Calculated properties

At the r2SCAN level, AgMgAlF6 (space group P42/mmc) shows a ΔEf of -3.2 eV atom⁻¹.